1. rhombohedral Pt1 S4 Se3 Y8 (R3̄m), neutral selenium vacancy (V_Se), 32-atom cell, chemical potentials of the pure elements: DFT-HSE06 (remark: doubtful: it includes the strain energy of another functional's geometry) defect formation energy 4.2 eV
2. Hf2TiTe6, neutral Te vacancy (next to 3 Hf) in a sheet, 27-atom cell, from the pure elements: SOGGA (remark: doubtful: it includes the strain energy of another functional's geometry) defect formation energy 2.5 eV
3. TiMnIrSn (F-43m), neutral Ir-on-Sn antisite, 32-atom cell, from the pure elements: MACE-MPA-0 (machine-learned potential) defect formation energy 0.2 eV
4. In5GaNAs5 (P1), neutral In vacancy (site 3 of 5), 24-atom cell, from the pure elements: r2SCAN+rVV10 (remark: doubtful) defect formation energy 3.4 eV
5. Sc5Pd4Ge6 (C2/m), neutral Sc vacancy (13-fold site), 30-atom cell, from the pure elements: DFT-PBEsol defect formation energy 3.4 eV
6. triclinic Al2 As7 Ga2 In3 (P1), neutral indium vacancy (V_In) (site 1 of 3), 28-atom cell, chemical potentials of the pure elements: PET-MAD-S 1.6 (machine-learned potential) defect formation energy 3.7 eV
7. monoclinic Cu2 Ru3 Ta1 Ti4 (Cm), neutral tantalum-on-titanium antisite defect (Ta_Ti) (site 4 of 4), 30-atom cell, chemical potentials of the pure elements: r2SCAN+SOC (remark: doubtful: it includes the strain energy of another functional's geometry) defect formation energy 0.7 eV
8. tetragonal Fe1 Ni6 Zn1 (P4/mmm), neutral hydrogen in an interstitial position (Hᵢ), 32-atom cell, chemical potentials of the pure elements: DFT-r2SCAN (remark: doubtful: it includes the strain energy of another functional's geometry) defect formation energy 0.0 eV
9. Y2CN2O2 (P63/mmc), neutral C vacancy, 42-atom cell, from the pure elements: DFT-PBEsol defect formation energy 3.5 eV
10. cubic N4 Y1 Zr3 (Pm3̄m), neutral carbon in an interstitial position (Cᵢ), 32-atom cell, chemical potentials of the pure elements: DFT-PBEsol (remark: doubtful) defect formation energy 4.3 eV
11. monoclinic C1 Fe2 Si2 Y2 (C2/m), neutral yttrium vacancy (V_Y), 28-atom cell, chemical potentials of the pure elements: DFT-PBEsol defect formation energy 4.7 eV
12. CsCl-type YAl, neutral aluminum-on-yttrium antisite defect (Al_Y), Al-rich limit, 32-atom supercell: DFT-HSE06 (remark: doubtful: it includes the strain energy of another functional's geometry) defect formation energy 0.2 eV
13. rhombohedral Ir1 K1 S2 (R3̄m), neutral iridium vacancy (V_Ir), 28-atom cell, chemical potentials of the pure elements: DFT (LDA) (remark: doubtful: it includes the strain energy of another functional's geometry) defect formation energy 2.7 eV
14. triclinic Hf4 S1 Se9 Ta1 (P1), neutral selenium vacancy (V_Se) (site 2 of 9), 30-atom cell, chemical potentials of the pure elements: PET-OMAD-S (machine-learned potential) (remark: doubtful: it includes the strain energy of another functional's geometry) defect formation energy 2.9 eV
15. orthorhombic B4 Co1 Fe6 Mn1 (Cmm2), neutral manganese-on-boron antisite defect (Mn_B) (next to 2 B, 2 Co, 4 Fe and 2 Mn), 36-atom cell, chemical potentials of the pure elements: DFT-PBEsol (remark: doubtful) defect formation energy 2.5 eV
16. orthorhombic Ga1 In3 P4 (I2₁2₁2₁), neutral indium vacancy (V_In) (site 2 of 3), 32-atom cell, chemical potentials of the pure elements: DFT-HSE06 (remark: doubtful: it includes the strain energy of another functional's geometry) defect formation energy 5.2 eV
17. cubic Fe4 Mg1 Ti1 (F4̄3m), neutral titanium vacancy (V_Ti), 24-atom cell, chemical potentials of the pure elements: DFT-r2SCAN (remark: doubtful) defect formation energy 3.4 eV
18. tetragonal Ca2 Cu2 Y1 (P4/mbm), neutral yttrium vacancy (V_Y), 30-atom cell, chemical potentials of the pure elements: MACE-MPA-0 (machine-learned potential) defect formation energy 1.0 eV
19. tetragonal O8 Si1 Zr3 (I4̄2m), neutral zirconium vacancy (V_Zr) (4-fold site), 24-atom cell, chemical potentials of the pure elements: optB86b-vdW (remark: doubtful: it includes the strain energy of another functional's geometry) defect formation energy 16.5 eV
20. trigonal In2 P1 Sb1 (P3m1), neutral indium-on-phosphorus antisite defect (In_P) (site 2 of 3), 36-atom cell, chemical potentials of the pure elements: AM05 (remark: doubtful: it includes the strain energy of another functional's geometry) defect formation energy 1.8 eV
21. tetragonal Ge4 Ir1 Pt3 Sr2 (P4̄m2), neutral native germanium interstitial (Geᵢ), 30-atom cell, chemical potentials of the pure elements: DFT-HSE06 (remark: doubtful: it includes the strain energy of another functional's geometry) defect formation energy 2.5 eV
22. monoclinic As1 Ga6 N5 (Cm), neutral gallium vacancy (V_Ga) (site 5 of 6), 24-atom cell, chemical potentials of the pure elements: r2SCAN+SOC (remark: doubtful: it includes the strain energy of another functional's geometry) defect formation energy 2.8 eV
23. Ca2Ni3P4 (P-4m2), neutral Ni vacancy (site 2 of 3), 36-atom cell, from the pure elements: DFT-PBEsol defect formation energy 1.4 eV
24. monoclinic Ga5 In3 N8 (Pm), neutral gallium vacancy (V_Ga) (site 4 of 5), 32-atom cell, chemical potentials of the pure elements: PET-OMat-S (machine-learned potential) defect formation energy 6.8 eV